DFT results

Mg<sub>4</sub>MnSe<sub>4</sub>Te (space group I-4) | PBEsol0 | largest spin moment on one atom 4.493 μB
Co<sub>5</sub>Pt<sub>4</sub>Ni (space group Pmmm) | HSEsol | net magnetic moment 1.29 μB/atom
W<sub>2</sub>S<sub>2</sub>SeTe (space group P3m1), ε<sub>biax</sub> = -2% in the (0001) plane | PBE0@PBE | calculated smallest direct gap 2.635 eV
WTaPd4 (space group P4/mmm) | SCAN | density of states within about 0.2 eV of the Fermi level 0.702 states/eV per atom
Sc<sub>2</sub>Co<sub>3</sub>In (space group P6<sub>3</sub>/mmc) | PBEsol | volume 15.0 Å³/atom
CuAu-ordered CuInS<sub>2</sub> | PET-OMat-S (machine-learned potential) | elastic constant C44 34.89 GPa | Poisson's ratio (Hill average) 0.328 | longitudinal speed of sound in a polycrystal 4.625 km/s | transverse speed of sound in a polycrystal 2.340 km/s | elastic Debye temperature 279.8 K; vs measured: CuInS2 (chalcopyrite, I-42d): Debye temperature = 264 K
Lu<sub>8</sub>O<sub>8</sub>H<sub>7</sub>F (space group R3m), P = 5 GPa | HSE06 | change in volume -3.602 %
CS2 (space group Pbcn), at 0.5 GPa | rVV10 | calculated smallest direct gap 2.544 eV
ZrSn3Se8 (space group P-3m1) | v2-sregTM | hole mass (harmonic mean over directions) 0.344 m_e
MgGa<sub>2</sub>SnN<sub>4</sub> (space group Amm2) | r2SCAN | median energy of the optical transitions 6.693 eV | energy relative to the I-42m order 63.45 meV/atom
YInF<sub>6</sub> (space group R-3) | PBEsol | shear modulus (Hill average) 16.42 GPa | Young's modulus (Hill average) 15.54 GPa | elastic constant C11 28.80 GPa | elastic constant C12 -27.89 GPa | elastic constant C13 1.25 GPa
MoPt<sub>4</sub>Ni<sub>3</sub> (space group I4/mmm), P = 3 GPa | GAM | density of states within about 0.2 eV of the Fermi level 1.341 states/eV per atom
Ag<sub>4</sub>Al<sub>3</sub> (space group I4mm), ε<sub>biax</sub> = -1.2% in the (001) plane | PBEsol (remark: doubtful) | density of states within about 0.2 eV of the Fermi level 0.362 states/eV per atom
SrMnIn<sub>3</sub> (space group Pm-3m) | HSE06 | largest spin moment on one atom 3.772 μB
SnBiSe<sub>3</sub> (space group R-3) | LDA | formation energy -0.28 eV/atom
Mn6SiGeC2 (space group I-42m) | PBEsol+DMFT | largest lasting moment of a d shell in the paramagnet 1.999 μB | largest instantaneous moment of a d shell 2.687 μB | mass enhancement of the quasiparticles 3.856
AgScSeTe (space group R3m) | LDA (remark: without LO-TO splitting) | highest zone-center phonon frequency 221 cm-1
rhombohedral SnGeSc4Te8 (space group R3m) | PET-MAD-S 1.6 (machine-learned potential) | formation energy -1.00 eV/atom
V<sub>3</sub>Pb (space group Cmcm) | PBEsol | elastic Debye temperature 326.5 K
LaNiAs<sub>2</sub> (space group P4/nmm), ε<sub>biax</sub> = +2% in the (001) plane | r2SCAN | strain normal to the (001) plane -2.655 %
Cd<sub>3</sub>Mg<sub>2</sub>Se<sub>3</sub>TeS (space group Cm) | PET-OMat-S (machine-learned potential) | volume 29.0 Å³/atom
Ba<sub>2</sub>MgBi<sub>2</sub> (space group Cmc2<sub>1</sub>) | BLYP | hole mass (harmonic mean over directions) 0.204 m_e
La2Fe2Al2C (space group C2/m) | PBEsol | formation energy -0.30 eV/atom
IrNi<sub>3</sub>Cu<sub>4</sub> (space group Cmm2) | LDA | density of states within about 0.2 eV of the Fermi level 1.299 states/eV per atom | spin polarisation near the Fermi level -21.78 % | largest spin moment on one atom 0.195 μB
ReNi<sub>7</sub> (space group Fm-3m) | PBEsol (remark: doubtful) | largest spin moment on one atom 0.649 μB
Ba2TlNbO6 (space group R-3) | LDA (remark: doubtful) | hole mass (harmonic mean over directions) 0.698 m_e
BaCaSn<sub>2</sub>O<sub>6</sub> (space group P4/mmm) | evGW0@r2SCAN | calculated band gap 3.53 eV
Cd4HgZnTe6 (space group P3m1) | r2SCAN | volume 34.2 Å³/atom
Lu2Pt3PdGa2 (space group P3m1) | PBEsol | formation energy -1.01 eV/atom
AgCu2GaS4 (space group Pmn21), on the lattice of AgCd2GaS4 | PBEsol+DMFT | largest lasting moment of a d shell in the paramagnet 0.044 μB | largest instantaneous moment of a d shell 0.451 μB | mass enhancement of the quasiparticles 1.020
TiZrCN (space group P4/mmm) | r2SCAN (remark: without LO-TO splitting) | highest zone-center phonon frequency 628 cm-1
SbInO<sub>3</sub> (space group Pnma) | r2SCAN | formation energy -1.56 eV/atom